Computed values

Q: What does EV93 give for ordered Ba0.5Ca0.5Al2O4 (Pm, monoclinic) (-1.5% (100) biaxial strain)?
A: The onset of strong absorption (10 per μm) is 5.927 eV, the reflectance at 589 nm is 8.840 %, the refractive index at 589 nm is 1.846, the extinction coefficient at 589 nm is 0.000, the refractive index at 193 nm is 2.233 and the extinction coefficient at 193 nm is 0.237.

Q: What does rev-vdW-DF2 give for Zr2HfS2Se4 (P3m1) (+1.5% biaxial strain in the (0001) plane, other dimensions held)?
A: The onset of strong absorption (10 per μm) is 1.359 eV, the reflectance at 589 nm is 43.57 %, the refractive index at 589 nm is 3.325, the extinction coefficient at 589 nm is 2.205, the refractive index at 193 nm is 1.653 and the extinction coefficient at 193 nm is 1.813.

Q: What does M06-2X give for SiI4 (silicon(IV) iodide) (I-43m, cubic)?
A: The onset of strong absorption (10 per μm) is 6.801 eV, the reflectance at 589 nm is 7.076 %, the refractive index at 589 nm is 1.725, the extinction coefficient at 589 nm is 0.000, the refractive index at 193 nm is 2.171 and the extinction coefficient at 193 nm is 0.026.

Task: estimate the r2SCANh result for Sr4Al2Ge2AsP (Pm).
Answer: onset of strong absorption (10 per μm) 1.537 eV, reflectance at 589 nm 33.49 %, refractive index at 589 nm 3.376, refractive index at 193 nm 1.392 and extinction coefficient at 193 nm 1.990

Task: estimate the HSE06+D3(BJ) result for InYCl6 (C2/c, monoclinic).
Answer: onset of strong absorption (10 per μm) 5.534 eV, reflectance at 589 nm 8.101 %, refractive index at 589 nm 1.796, extinction coefficient at 589 nm 0.000, refractive index at 193 nm 2.296 and extinction coefficient at 193 nm 0.305

Task: estimate the TASK result for Pb5Mg2S5Se2 (Cm, monoclinic).
Answer: onset of strong absorption (10 per μm) 3.009 eV, reflectance at 589 nm 27.74 %, refractive index at 589 nm 3.225, extinction coefficient at 589 nm 0.011, refractive index at 193 nm 1.194 and extinction coefficient at 193 nm 1.837

Task: estimate the TASK result for cubic perovskite lead(II) titanate.
Answer: onset of strong absorption (10 per μm) 3.419 eV, reflectance at 589 nm 20.83 %, refractive index at 589 nm 2.679, extinction coefficient at 589 nm 0.000, refractive index at 193 nm 2.571 and extinction coefficient at 193 nm 1.270
Experimentally, PbTiO3 (P4mm) has a refractive index of 2.668 (ceramic, at 633 nm).

Task: estimate the r2SCAN+D3(BJ) result for AuS2TaO7 (Cmcm) (on the lattice of AgS2TaO7).
Answer: onset of strong absorption (10 per μm) 3.971 eV, reflectance at 589 nm 14.24 %, refractive index at 589 nm 2.211, extinction coefficient at 589 nm 0.035, refractive index at 193 nm 1.621 and extinction coefficient at 193 nm 1.291